Calculated properties

We ran PBEsol on Al3Co [P4/mmm] and found that its C13 is 68.76 GPa, its C33 is 156.9 GPa, its C44 is 11.10 GPa and its VRH Poisson's ratio is 0.364.